First-principles data

Within r²SCAN + spin-orbit coupling, InS [P-6m2] is found to have an intrinsic carrier concentration at 600 K of 1.2e+14 cm⁻³. Within r²SCAN + spin-orbit coupling, monoclinic lanthanum aluminum nitride (La$_{2}$AlN$_{3}$) [C2/c] is found to have an intrinsic carrier concentration at 900 K of 1.3e+15 cm⁻³. orthorhombic magnesium palladium platinum oxide (MgPd$_{2}$PtO$_{6}$) [Cmmm] was studied in HSE06 + spin-orbit coupling, where its intrinsic carrier concentration at 300 K equals 3.3e+16 cm⁻³. Within HSE06 + spin-orbit coupling, tetragonal lanthanum yttrium nitride (La$_{4}$YN$_{5}$) [I4] is found to have an intrinsic carrier concentration at 600 K of 5.8e+15 cm⁻³ and an intrinsic carrier concentration at 900 K of 2.6e+17 cm⁻³. trigonal Sr$_{2}$Zn$_{2}$O$_{2}$TeS [P3m1] was studied in HSE06 + spin-orbit coupling, where its intrinsic carrier concentration at 600 K equals 7.8e+13 cm⁻³. Within HSE06 + spin-orbit coupling, cubic ytterbium boride (YbB$_{6}$) [Pm$\bar{3}$m] is found to have an intrinsic carrier concentration at 300 K of 5.8e+19 cm⁻³, an intrinsic carrier concentration at 600 K of 1.8e+20 cm⁻³ and an intrinsic carrier concentration at 900 K of 3.4e+20 cm⁻³. Within r²SCAN + spin-orbit coupling, monoclinic calcium phosphide (CaP$_{2}$) [P2$_{1}$/c] (remark: The undoped crystal's own electrons and holes change the coefficient by 10 μV/K or more up to 10¹⁸ per cm³ at 900 K, and the second set's often at heavier doping and lower temperature too. Those values hang on the gap, and on giving electrons and holes the same relaxation time. r2SCAN usually makes a gap too narrow. HSE06 gives these bands a gap of 1.52 eV) is found to have an intrinsic carrier concentration at 600 K of 3e+15 cm⁻³ and an intrinsic carrier concentration at 900 K of 2.2e+17 cm⁻³. Within r²SCAN + spin-orbit coupling, orthorhombic Ru$_{2}$Si$_{3}$ (remark: The undoped crystal's own electrons and holes change the coefficient by 10 μV/K or more up to 10¹⁸ per cm³ at 900 K, and the second set's often at heavier doping and lower temperature too. Those values hang on the gap, and on giving electrons and holes the same relaxation time. HSE06 gives these bands a gap of 1.08 eV) is found to have an intrinsic carrier concentration at 300 K of 5.4e+13 cm⁻³. Ge7Si25 [P1] was studied in r²SCAN + spin-orbit coupling (remark: The undoped crystal's own electrons and holes change the coefficient by 10 μV/K or more up to 10¹⁹ per cm³ at 900 K, and the second set's often at heavier doping and lower temperature too. Those values hang on the gap, and on giving electrons and holes the same relaxation time. r2SCAN usually makes a gap too narrow. HSE06 gives these bands a gap of 1.04 eV), where its intrinsic carrier concentration at 300 K equals 2.1e+13 cm⁻³. triclinic zinc tantalum oxide (ZnTaO$_{3}$) [P$\bar{1}$] was studied in r²SCAN + spin-orbit coupling, where its intrinsic carrier concentration at 900 K equals 4.1e+14 cm⁻³. Within HSE06 + spin-orbit coupling, sulvanite Cu$_{3}$VS$_{4}$ is found to have an intrinsic carrier concentration at 900 K of 1.8e+15 cm⁻³. Within r²SCAN + spin-orbit coupling, AgAuAl2O4 [P-6m2] (remark: The undoped crystal's own electrons and holes change the coefficient by 10 μV/K or more up to 10¹⁸ per cm³ at 600 K and up to 10¹⁹ at 900 K, and the second set's often at heavier doping and lower temperature too. Those values hang on the gap, and on giving electrons and holes the same relaxation time. r2SCAN usually makes a gap too narrow. HSE06 gives these bands a gap of 1.36 eV) is found to have an intrinsic carrier concentration at 300 K of 1.8e+14 cm⁻³. Within r²SCAN + spin-orbit coupling, tetragonal Sr$_{2}$Cu$_{2}$ZnO$_{2}$S$_{2}$ [I4/mmm] is found to have an intrinsic carrier concentration at 600 K of 1.4e+14 cm⁻³. orthorhombic strontium arsenide (Sr$_{5}$As$_{4}$) [Cmce] was studied in r²SCAN + spin-orbit coupling (remark: The undoped crystal's own electrons and holes change the coefficient by 10 μV/K or more up to 10¹⁸ per cm³ at 600 K and up to 10¹⁹ at 900 K, and the second set's often at heavier doping and lower temperature too. Those values hang on the gap, and on giving electrons and holes the same relaxation time. r2SCAN usually makes a gap too narrow. HSE06 gives these bands a gap of 1.03 eV), where its intrinsic carrier concentration at 300 K equals 1.7e+14 cm⁻³. Within r²SCAN + spin-orbit coupling, MgZn4Se5 [P3m1] is found to have an intrinsic carrier concentration at 900 K of 1.8e+14 cm⁻³. Within r²SCAN + spin-orbit coupling, trigonal AgCu(BF$_{4}$)$_{2}$ [P$\bar{3}$m1] (remark: The undoped crystal's own electrons and holes change the coefficient by 10 μV/K or more up to 10¹⁹ per cm³ at 600 K and up to 10²⁰ at 900 K, and the second set's often at heavier doping and lower temperature too. Those values, of which some even have their sign reversed, hang on the gap, and on giving electrons and holes the same relaxation time. r2SCAN usually makes a gap too narrow. HSE06 gives these bands a gap of 3.28 eV; The holes are so heavy that they may hop rather than move in bands, which the calculation assumes) is found to have an intrinsic carrier concentration at 600 K of 1.6e+16 cm⁻³.